First-principles data

compound	space group	system	theory	remark	result
tetragonal ScPt<sub>5</sub>Al<sub>2</sub> intermetallic	I4/mmm	(112) facet	r2SCAN meta-GGA	perhaps lowered by a distortion	surface energy 1.90 J/m²
CuPt-ordered GaAlAs<sub>2</sub>	R3m	-	r²SCANh	-	calculated band-gap energy 1.86 eV
tetragonal calcium zinc manganese oxide Ca<sub>6</sub>ZnMnO<sub>8</sub>	P4/mmm	(111) facet	r²SCAN+U	-	surface energy 1.63 J/m²
tetragonal Li<sub>2</sub>CaGeO<sub>4</sub>	I-42m	-	HSE06 hybrid DFT	-	highest principal lattice thermal conductivity at room temperature from the Peierls–Boltzmann equation with the HSE06 hybrid functional 7.19 W/(m K)
Cr3Ir7	Amm2	-	r2SCAN meta-GGA	-	magnetic moment 0.00 Bohr magnetons per atom
trigonal K<sub>2</sub>Ti(AsO<sub>4</sub>)<sub>2</sub>	P-3	-	r²SCAN with the gap of HSE06, with independent particles	-	highest principal refractive index n<sub>max</sub> (λ → ∞) 1.72; effective single-oscillator energy 9.0 eV
tsumoite (BiTe)	-	-	rev-vdW-DF2	-	magnetic moment 0.00 Bohr magnetons per atom
stannite Cu2CdSiTe4	I-42m	-	HSEsol, of the electrons alone, at long wavelengths	-	optical anisotropy Δn 0.049; RI 3.030
rhombohedral scandium zirconium oxide Sc<sub>2</sub>Zr<sub>5</sub>O<sub>13</sub>	R3	-	r2SCAN meta-GGA	-	calculated direct band gap 4.42 eV
orthorhombic copper magnesium gallium telluride CuMgGaTe<sub>3</sub>	C222<sub>1</sub>	temperature: 300	Boltzmann equation in r²SCAN+rVV10	-	mean κ<sub>lat</sub> at room temperature obtained by solving the phonon Boltzmann equation with r2SCAN force constants 7.01 W/(m K); lowest directional κ<sub>L</sub> at room temperature (r2SCAN, phonon BTE) 4.91 W/(m K); r2SCAN Boltzmann-transport lattice thermal conductivity anisotropy (highest/lowest direction) at room temperature 1.69; mean phonon Γ/ω (r2SCAN+vdW, 300 K) 1.2 %; r2SCAN BTE coherent share of κ<sub>lat</sub> at room temperature 1.41 %
Sc2W3O12	Pbcn	-	HSE06 hybrid DFT	without LO-TO splitting	maximum zone-center phonon frequency (no LO-TO splitting) 1054 cm^-1
Mg3WN4	Pmn21	-	r2SCAN meta-GGA	-	lattice thermal conductivity along the a axis at room temperature from the Boltzmann transport equation with r2SCAN 38.72 W/(m K); κ<sub>ph</sub>(300 K) parallel to b from the Peierls–Boltzmann equation at the r²SCAN level 31.64 W/(m K); c-axis lattice thermal conductivity at room temperature from the Boltzmann transport equation with r2SCAN 41.79 W/(m K); thermal-conductivity-weighted median phonon mean free path at room temperature from r2SCAN BTE calculations 207.7 nm; mean κ<sub>lat</sub> at room temperature with no phonon–isotope scattering (r2SCAN phonon BTE) 38.78 W/(m K); four-phonon scattering fraction for heat-carrying modes at room temperature from the Boltzmann transport equation with r2SCAN 2.0 %
rhombohedral Ta<sub>3</sub>MnFe<sub>8</sub> intermetallic	R3m	(10-14) facet	r2SCAN meta-GGA	-	surface energy 2.87 J/m²
Cu2Ga2Se3S	C2	temperature: 300, mass of: Cu, mass: 107.9	Boltzmann equation in r²SCAN, with Cu's mass set to 107.9	-	orientation-averaged phonon thermal conductivity at room temperature from the Boltzmann transport equation using r²SCAN and a modified mass for one element 4.72 W/(m K); r2SCAN Boltzmann-transport lattice thermal conductivity κ<sub>l</sub> along the best-conducting direction at room temperature after mass substitution on one element 4.98 W/(m K); lattice thermal conductivity along the least conductive direction at room temperature (BTE, r2SCAN, one element's atomic mass modified) 4.58 W/(m K); κ<sub>lat</sub> anisotropy ratio (max/min) at room temperature from the r2SCAN phonon BTE with mass substitution on a single element 1.09; κ<sub>lat</sub> (avg., isotopically pure, 300 K, r2SCAN-BTE, mass of one element modified) 4.74 W/(m K); mean relative phonon linewidth at room temperature (BTE, r2SCAN, one element's mass changed) 2.56 %
Fe13Sn2	P-1	-	r2SCAN meta-GGA	-	formation enthalpy 0.05 eV/atom
rhombohedral CaZnTeS	R3m	-	r2SCAN meta-GGA	-	magnetic moment 0.00 Bohr magnetons per atom
monoclinic ruthenium antimonide RuSb<sub>4</sub>	C2/m	-	r2SCAN meta-GGA	-	thermal-conductivity-weighted median phonon mean free path at room temperature from r2SCAN BTE calculations 97.1 nm; four-phonon scattering fraction for heat-carrying modes at room temperature from the Boltzmann transport equation with r2SCAN 4.5 %
stillwellite-type NdSiBO<sub>5</sub>	P3<sub>1</sub>	-	r2SCAN meta-GGA	-	κ<sub>L</sub> along the highest-κ direction at room temperature (r2SCAN, BTE) 6.12 W/(m K)
tetragonal CuHg<sub>2</sub>BSe<sub>4</sub>	I-4	-	HSE06 with spin-orbit coupling	-	minimum direct gap minus fundamental gap from HSE06 with spin-orbit coupling 0.00 eV; E<sub>g</sub>(HSE06) − E<sub>g</sub>(HSE06+SOC) 0.10 eV
trigonal Cs<sub>2</sub>SnSb<sub>2</sub>S<sub>6</sub>	P-3	-	r²SCAN+rVV10	-	formation enthalpy -0.81 eV/atom
tetragonal Li<sub>3</sub>Mg<sub>4</sub>Ni intermetallic	P4/mmm	(102) facet	r2SCAN meta-GGA	-	surface energy 0.80 J/m²
trigonal Nb<sub>3</sub>SBr<sub>4</sub>Cl<sub>3</sub>	P3m1	-	HSE06 hybrid DFT	-	calculated band-gap energy 1.61 eV
monoclinic CaYAlSiO<sub>6</sub>	Pc	-	r2SCAN meta-GGA	-	lattice thermal conductivity along the a axis at room temperature from the Boltzmann transport equation with r2SCAN 5.35 W/(m K); κ<sub>ph</sub>(300 K) parallel to b from the Peierls–Boltzmann equation at the r²SCAN level 6.12 W/(m K); c-axis lattice thermal conductivity at room temperature from the Boltzmann transport equation with r2SCAN 5.89 W/(m K); thermal-conductivity-weighted median phonon mean free path at room temperature from r2SCAN BTE calculations 41.9 nm; mean κ<sub>lat</sub> at room temperature with no phonon–isotope scattering (r2SCAN phonon BTE) 5.80 W/(m K); four-phonon scattering fraction for heat-carrying modes at room temperature from the Boltzmann transport equation with r2SCAN 4.7 %
tetragonal cadmium beryllium telluride Cd<sub>4</sub>BeTe<sub>5</sub>	I-4	gap: HSE06, wavelength: 589, thickness: 30	r²SCAN with independent particles and HSE06's gap	-	spread in the absorption edge across light polarizations 0.02 eV; α(589 nm) 2.09 per μm; maximum theoretical power conversion efficiency (PCE) of a solar absorber layer 30 nm thick 6.03 %; IPA optical dielectric constant 7.17
tetragonal gallium molybdenum oxide GaMoO<sub>4</sub>	I4<sub>1</sub>md	-	r²SCANh	-	atomic volume 10.5 A^3/atom
monoclinic Cu(BrO<sub>3</sub>)<sub>2</sub>	P2<sub>1</sub>	-	r²SCAN+U	-	bulk modulus K 30 GPa
triclinic strontium zinc iridium oxide Sr<sub>4</sub>ZnIr<sub>3</sub>O<sub>12</sub>	P-1	-	r2SCAN meta-GGA	-	calculated band-gap energy 0.00 eV
monoclinic magnesium zinc selenide Mg<sub>4</sub>ZnSe<sub>5</sub>	P2<sub>1</sub>	temperature: 900, bands: hse06, carriers: electrons, doping: 19	strained cells' stresses (r²SCAN)	-	P-wave modulus (AMSET input) 77 GPa
ScCrOSe2	Pnma	-	r²SCANh	-	energy gap at the r²SCANh level 1.48 eV; offset of the lowest direct bandgap above the fundamental bandgap with the r2SCANh hybrid functional 0.38 eV
cubic nickel iridium silicide NiIrSi	F-43m	-	r2SCAN meta-GGA	-	unscreened plasma frequency ω<sub>p</sub> from the r²SCAN functional 6.88 eV; line resistivity at 8 nm linewidth and 300 K (square cross-section, r2SCAN) 14.6 uOhm cm; r2SCAN electron-phonon resistivity at 77 K in the Ziman approximation 0.69 uOhm cm; Drude relaxation time at room temperature (r2SCAN) 24.0 fs; temperature coefficient of the phonon-limited resistivity at room temperature in r2SCAN 0.372 % per K; resistivity anisotropy ρ<sub>max</sub>/ρ<sub>min</sub> (r2SCAN) 1.00
monoclinic lanthanum indium telluride La<sub>3</sub>InTe<sub>2</sub>	C2/m	-	HSE06 hybrid DFT	-	calculated band-gap energy 0.00 eV
orthorhombic gold silicide AuSi	Cmcm	(001) facet	r2SCAN meta-GGA	-	surface energy 0.92 J/m²